Task: estimate the PET-OMat-S (machine-learned potential) result for a substitutional S impurity at the As site (site 1 of 2) in As$_{3}$In$_{4}$N [Amm2] (substituted fraction x = 1/12).
Answer: substitution energy -0.91 eV

Task: estimate the GGA-PBEsol result for a substitutional Au impurity at the Ag site (next to 6 Ag, 2 Ba and 4 Zn) in Ag$_{7}$BaZn$_{5}$ [Cm] (substituted fraction x = 1/14).
Answer: density of states within about 0.4 eV of the Fermi level 0.370 states/eV per atom

Task: estimate the HSE result for the (010) surface of Cs4PtO4 [C2/m] (9.9 Å film).
Answer: calculated smallest direct gap 0.308 eV

Task: estimate the vdW-DF2 result for AgCo$_{2}$F$_{8}$Ga [Cmmm] (remark: not the ground state).
Answer: largest spin moment on one atom 2.638 μB

Q: What does optB88-vdW give for RuSn2 [I4/mcm]?
A: The density of states within about 0.4 eV of the Fermi level is 0.653 states/eV per atom.

Q: What does LDA give for a substitutional vanadium impurity at the S site in beta-gallium(II) sulfide (substituted fraction x = 1/16) (remark: doubtful: the moment doesn't fit the electron count, so bands are partly filled on this k-mesh)?
A: The calculated gap between filled and empty levels is 0.000 eV.

Q: What does HSE give for P$_{2}$Ru$_{4}$Y (001) [P4$_{2}$/mnm] (9.4 Å thin film)?
A: The calculated band gap is 0.00 eV.

Q: What does TASK give for a substitutional Ru impurity at the Ta site in 2H-tantalum diselenide [P6$_{3}$/mmc] (substituted fraction x = 1/8)?
A: The density of states within about 0.4 eV of the Fermi level is 0.353 states/eV per atom, the spin polarisation near the Fermi level is 3.00 %, the net spin moment of the cell is 0.910 μB and the largest spin moment on one atom is 0.267 μB.

Task: estimate the r²SCAN result for RhTa [P4/nmm].
Answer: lattice constant a 3.261 Å and lattice constant c 6.026 Å

Q: What does MS1 give for a neutral Sb-on-Se antisite defect (site 1 of 4) in a sheet of InSb$_{5}$Se$_{4}$Te$_{5}$ (simulation box of 30 atoms) (remark: doubtful)?
A: The work function is 4.92 eV.

Task: estimate the SevenNet-l3i5 (machine-learned potential) result for Pd$_{4}$Pt$_{4}$Sn [I4/mmm].
Answer: elastic Debye temperature 227.5 K

Task: estimate the HSEsol result for Mg$_{3}$PdZn (110) [C2/m] (8.7 Å thin film).
Answer: work function 3.49 eV

Q: What does MACE-MPA-0 (machine-learned potential) give for CoNb$_{3}$Ru$_{2}$Si$_{3}$ [Amm2]?
A: The bulk modulus is 211 GPa.

Q: What does rVV10 give for a neutral Pb vacancy in SrPb2O2Cl2 [C2/m] (28-atom cell, from the pure elements)?
A: The formation energy is 4.57 eV.

Task: estimate the HSE result for Ba$_{3}$Mg$_{2}$Zn (110) [P4/mmm] (11.6 Å thin film).
Answer: calculated band gap 0.00 eV

Q: What does r²SCAN give for O substituting for P (site 3 of 6) in Ga3AlP3As [Pmm2] (1 in 12)?
A: The substitution energy is -0.26 eV.

Q: What does HSE06+D3(BJ) give for a neutral Sn-on-Pd antisite defect in PdS$_{4}$Sn [C2/m] (simulation box of 36 atoms)?
A: The calculated widest gap near the Fermi level is 1.250 eV and the calculated gap between filled and empty levels is 1.250 eV.

Task: estimate the r²SCAN result for Ba$_{2}$O$_{6}$SnTi [Fm-3m].
Answer: lattice constant a 8.124 Å

Q: What does GGA-PBEsol give for WRu3Si2 [P4/mmm]?
A: The density of states within about 0.4 eV of the Fermi level is 0.449 states/eV per atom.

Q: What does PET-OMat-S (machine-learned potential) give for GaNiPt$_{4}$ [Cmmm]?
A: The lowest optical phonon at the zone centre (negative if imaginary) is 84.09 cm⁻¹.

Q: What does HSE give for Pb$_{5}$SSe$_{2}$Te$_{2}$ [Imm2]?
A: The calculated band gap is 0.79 eV.

Q: What does vdW-DF-C09 give for Ni$_{8}$Sb (100) [I4/mmm] (11.3 Å thin film)?
A: The work function is 4.37 eV.

Task: estimate the BLYP result for a substitutional I impurity at the Se site (next to 1 Ca and 3 Mo) in Chevrel phase CaMo$_{6}$Se$_{8}$ (substituted fraction x = 1/16).
Answer: density of states within about 0.4 eV of the Fermi level 0.381 states/eV per atom

Task: estimate the r²SCAN result for Al$_{2}$As$_{2}$Ga$_{2}$PSb [Pm].
Answer: density 4.357 g/cm³, mean distance to the nearest neighbour 2.445 Å, lattice constant a 5.729 Å, lattice constant b 4.059 Å, lattice constant c 8.129 Å and β of the conventional cell 90.04 °